Simulation summary

According to r2SCAN's bands fitted to HSE06's (with spin-orbit coupling), cubic RuTe2 (temperature: 600, bands: hse06, carriers: holes, doping: 21) has a band gap of the bands used, in HSE06 with spin-orbit coupling of 0.72 eV. According to r2SCAN's bands fitted to HSE06's (with spin-orbit coupling), Ga2Te5 (Cmc21) has a band gap of the bands used, in HSE06 with spin-orbit coupling of 1.12 eV. According to r2SCAN's bands fitted to HSE06's (with spin-orbit coupling), CdSeS (P213) (temperature: 600, bands: hse06, carriers: holes, doping: 19) has a band gap of the bands used, in HSE06 with spin-orbit coupling of 1.81 eV. At the r2SCAN's bands fitted to HSE06's (with spin-orbit coupling) level, Pb2TeS (Pmn21) (temperature: 900, bands: hse06, carriers: holes, doping: 19) shows a band gap of the bands used, in HSE06 with spin-orbit coupling of 0.35 eV. At the r2SCAN's bands fitted to HSE06's (with spin-orbit coupling) level, orthorhombic Cu2TiSe3 (#21) (temperature: 600, bands: hse06, carriers: holes, doping: 19) shows a band gap of the bands used, in HSE06 with spin-orbit coupling of 1.48 eV. At the r2SCAN's bands fitted to HSE06's (with spin-orbit coupling) level, AcCoC2 (P41) (temperature: 600, bands: hse06, carriers: electrons, doping: 19) shows a band gap of the bands used, in HSE06 with spin-orbit coupling of 0.55 eV. At the r2SCAN's bands fitted to HSE06's (with spin-orbit coupling) level, monoclinic Cu2ZnSiSe3S (#8) shows a band gap of the bands used, in HSE06 with spin-orbit coupling of 1.75 eV. At the r2SCAN's bands fitted to HSE06's (with spin-orbit coupling) level, orthorhombic CdSbAs (#33) (temperature: 900, bands: hse06, carriers: electrons, doping: 19) shows a band gap of the bands used, in HSE06 with spin-orbit coupling of 1.04 eV. According to r2SCAN's bands fitted to HSE06's (with spin-orbit coupling), rhombohedral ZnSnTe2 (#160) (temperature: 600, bands: hse06, carriers: holes, doping: 19) has a band gap of the bands used, in HSE06 with spin-orbit coupling of 0.70 eV. According to r2SCAN's bands fitted to HSE06's (with spin-orbit coupling), trigonal CsPbSb (#156) (temperature: 600, bands: hse06, carriers: holes, doping: 19) has a band gap of the bands used, in HSE06 with spin-orbit coupling of 0.26 eV. At the r2SCAN's bands fitted to HSE06's (with spin-orbit coupling) level, rhombohedral Cu3Au3Nb2Se8 (#160) (temperature: 600, bands: hse06, carriers: holes, doping: 19) shows a band gap of the bands used, in HSE06 with spin-orbit coupling of 1.86 eV. According to r2SCAN's bands fitted to HSE06's (with spin-orbit coupling), monoclinic CsCu2VTe4 (#5) (temperature: 600, bands: hse06, carriers: holes, doping: 19) has a band gap of the bands used, in HSE06 with spin-orbit coupling of 1.17 eV. According to r2SCAN's bands fitted to HSE06's (with spin-orbit coupling), monoclinic AgAuSiSe3 (#14) has a band gap of the bands used, in HSE06 with spin-orbit coupling of 1.92 eV. At the r2SCAN's bands fitted to HSE06's (with spin-orbit coupling) level, rhombohedral SiC2 (#166) (temperature: 900, bands: hse06, carriers: holes, doping: 19) shows a band gap of the bands used, in HSE06 with spin-orbit coupling of 1.58 eV. According to r2SCAN's bands fitted to HSE06's (with spin-orbit coupling), monoclinic HgTe6 (#5) (temperature: 300, bands: hse06, carriers: electrons, doping: 19) has a band gap of the bands used, in HSE06 with spin-orbit coupling of 0.98 eV. At the r2SCAN's bands fitted to HSE06's (with spin-orbit coupling) level, tetragonal Zn2AuGaTe4 (#121) (temperature: 900, bands: hse06, carriers: electrons, doping: 19) shows a band gap of the bands used, in HSE06 with spin-orbit coupling of 1.08 eV.